* Pb2LaNbO6 in Pmm2, no. 25, -3% [001] uniaxial strain: PBEsol electron effective mass 0.40 mₑ
* SnSSe, isolated sheet, in-plane ε_xx = ε_yy = +3%: PBE electron effective mass 0.37 mₑ